DFT results

We ran HSE06-D3(BJ)//r2SCAN+rVV10 on the reaction SiCl4(g) + H* → SiCl3* + HCl(g) (exchange with a surface group; the two bonds swap partners) at a surface Si atom at a step's edge on H-terminated Si(001)-(2×1) with nonrebonded SB steps (4.73 nm² supercell) (remark: not checked against measurements) and found that its E<sub>a</sub> (relative to the adsorbed state) is 2.49 eV, its TS energy vs. separated reactants is 2.05 eV, its reverse barrier from the adsorbed products is 1.73 eV and its max(E<sub>j</sub> − E<sub>i</sub>) over all states i and later states j of the reaction path, including the desorbed state is 2.49 eV.
When the reaction BuPO3H2 → O2P(OH)Bu* + H* (by O-H scission; BuPO3H2 = butylphosphonic acid) on amorphous HfO2 with 6.7 OH per nm² (1.19 nm² cell) is calculated with r2SCAN+rVV10 (remark: this method missed its lab check on barriers; a lower path may exist; one patch of a glass that a learned potential made), the activation energy E<sub>a</sub> referenced to the adsorbed state is 0.00 eV and the apparent activation energy relative to the separated reactants is -2.20 eV.
We ran rev-vdW-DF2//r2SCAN+rVV10 on the reaction O-SiMe3* + Si2Cl6 → O-Si(SiCl3)Cl2* + SiMe3Cl (inhibitor's displacement; following O-H* + SiMe3(NMe2) → O-SiMe3* + HNMe2; the grafted Si is bonded to one O of the surface; SiCl3 = trichlorosilyl) on hydroxylated α-cristobalite SiO<sub>2</sub>(101) with 4.9 single silanols per nm² (1.63 nm² supercell) (remark: not checked against measurements) and found that its E<sub>a</sub> (relative to the adsorbed state) is 2.83 eV, its TS energy vs. separated reactants is 2.28 eV, its reverse barrier from the adsorbed products is 2.99 eV and its max(E<sub>j</sub> − E<sub>i</sub>) over all states i and later states j of the reaction path, including the desorbed state is 2.83 eV.
We ran RPBE//r2SCAN+rVV10 on the reaction aniline → C6H6N* + H* (by C-H scission, with the H going to the surface's O) on W(110) with a (2×1) overlayer of 0.5 ML O in threefold hollow sites (surface cell area 1.13 nm²) (remark: r2SCAN+rVV10 missed its lab check on barriers) and found that its activation energy E<sub>a</sub> referenced to the adsorbed state is 1.46 eV and its apparent activation energy relative to the separated reactants is 1.52 eV.
When the etch step (*Si)2GeF2 + HF(g) + H2O(g) → (*Si)GeF3 + *SiH + H2O(g) (HF breaking the Ge-Si back bond, with H2O as the proton's relay; once the site has reacted with 1 HF) on Si<sub>0.5</sub>Ge<sub>0.5</sub>(100)-(2×1) with its dimer atoms each bearing one H (initial Ge site coordination: 2 F at 1.74/1.76 Å + 2 Si at 2.39/2.39 Å, A<sub>cell</sub> = 1.22 nm²) is calculated with ωB97M-V//r2SCAN+rVV10 with a CCSD(T) cluster correction (remark: r2SCAN+rVV10 missed its lab check on barriers; a lower path may exist; one random arrangement of the alloy), the activation energy E<sub>a</sub>, referenced to the adsorbed state is 2.31 eV, the E<sub>TS</sub> relative to the separated reactants is 1.44 eV and the reverse barrier from the adsorbed products is 1.78 eV.
We ran rev-vdW-DF2//r2SCAN+rVV10 on the reaction H* + H* → H2(g) (recombinative desorption) at neighbouring atoms of two dimers in one row (Ge-H and Ge-H) on H-terminated Ge(001)-(2×1) with a single B atom as the dimer partner of the first atom (hydrogen-free boron atom, 2.56 nm² lateral cell) (remark: r2SCAN+rVV10 missed its lab check on barriers) and found that its reaction barrier is 1.30 eV and its reverse barrier from the adsorbed products is 0.32 eV.
We ran HSE06-D3(BJ)//r2SCAN+rVV10 on the reaction tBuCOOH → O2CtBu* + H* (by O-H scission, opening one of the surface's Si-N bonds; tBuCOOH = pivalic acid) on amorphous Si<sub>3</sub>N<sub>4</sub> with surface densities of 4.3 NH<sub>2</sub> and 4.3 NH per nm² (surface cell area 1.16 nm²) (remark: r2SCAN+rVV10 missed its lab check on barriers; its edge-sharing tetrahedra may be unusually reactive; one patch of a glass that a learned potential made; the slab has a lower form) and found that its activation energy E<sub>a</sub> referenced to the adsorbed state is 0.48 eV and its apparent activation energy relative to the separated reactants is -0.61 eV.
When the reaction Ga(CH3)3(g) + H* → Ga(CH3)2* + CH4(g) (exchange with a surface group; the molecule's C atom bonds to the surface group's H atom, and the rest of the molecule stays on the surface) at a surface Al atom on H-covered AlN(0001) surface (3/4 ML H, 1.00 nm² supercell) is calculated with HSE06-D3(BJ)//r2SCAN+rVV10 (remark: not checked against measurements; other bonds change too), the E<sub>act</sub>, measured from the start of the reaction coordinate is 3.02 eV and the TS energy vs. separated reactants is 0.93 eV.
When the ligand transfer F* + Hacac → acac* + HF, which hands acac to a top Zr atom (originally bonded to 5 F and 3 O) on fluorinated monoclinic ZrO2(-111), with 18.0 F per nm² (1.33 nm² cell) is calculated with r2SCAN+rVV10 (remark: this method missed its lab check on barriers; the barrier may be largely the molecule's release from another site; the starting site has a lower form; the surface is metastable, as it has a lower form), the activation energy E<sub>a</sub>, referenced to the adsorbed state is 1.02 eV and the E<sub>TS</sub> relative to the separated reactants is -0.29 eV.
We ran HSE06-D3(BJ)//r2SCAN+rVV10 on the reaction GeH3* → GeH2* + H* (decomposition of an adsorbed fragment; the group's H moves to a surface Ge atom that is three or more bonds from its site, and its Ge atom bonds to a surface Ge atom that is two bonds from its site) at the two atoms of one dimer (Ge-GeH3 and Sn-H) on (001)-(2×1) surface of Ge, clean away from the reaction site (2.56 nm² supercell) (remark: r2SCAN+rVV10 missed its lab check on barriers; a lower path may exist; the saddle covers only part of the step) and found that its reaction barrier is 1.26 eV.
When the reaction Ga(CH3)3(g) + NH2* → NH(Ga(CH3)2)* + CH4(g) (exchange with a surface group; the two bonds swap partners) at a surface Ga atom on H/GaN(0001), with the reaction site excluded from the H coverage (three-quarters of the surface atoms H-terminated, an adjacent Ga among them, A = 1.05 nm² per cell) is calculated with r2SCAN+rVV10 (remark: not checked against measurements; other bonds change too; the surface rearranged as it relaxed), the E<sub>act</sub>, measured from the start of the reaction coordinate is 2.22 eV, the TS energy vs. separated reactants is 0.21 eV and the reverse barrier from the adsorbed products is 1.35 eV.
When the etch step *Ti + *OH + HF(g) → *Ti-F + H2O(g) (HF turning OH into H2O) on TiN(111), with a full layer of O in the places of the next N, and H on one O in three (0.93 nm² supercell) is calculated with RPBE//r2SCAN+rVV10 (remark: not checked against measurements), the activation energy E<sub>a</sub>, referenced to the adsorbed state is 1.98 eV, the E<sub>TS</sub> relative to the separated reactants is 1.64 eV and the activation energy of the reverse reaction, measured from an intermediate is 2.13 eV.